Simulation summary

Crystal & Symmetry & Case & Theory & Remark & Result \\
\hline
Ba$_4$As$_2$ClI & P2/m & Br atom occupying a Cl lattice site, 1 out of 4 & r²SCAN+rVV10 & - & energy of substitution 0.16 eV \\
TiS & P63/mmc & (11-20) surface, 8.0 Å film & AM05 & doubtful: it includes the strain energy of another functional's geometry & surface formation energy 1.43 J m⁻² \\